Computed values

crystal  space group  theory  g(EF) [per eV per atom]
Cu2 Sr3 Zn9  Immm, no. 71  r2SCAN  0.46
Ca1 Pd4 Si4  P4_2/nmc, no. 137  r2SCAN  0.30
Nb1 Ni14 Sn1  P4/mmm, no. 123  r2SCAN  0.87
Cu1 Mo1 Ni14  P4/mmm, no. 123  r2SCAN  1.10
Ag3 Ba4 Ir1  Pm, no. 6  r2SCAN  0.62
La4Bi2N2S  C2/m  r²SCAN+rVV10  0.22
Zr2CS MAX phase  -  r2SCAN  0.18
Te8 Zr5  C2/m, no. 12  r²SCAN+rVV10  0.44